Computed values

GeSSe, nanosheet, +1.5% biaxial strain in its plane
functional: HSE06
remark: doubtful
electron affinity: 5.8 eV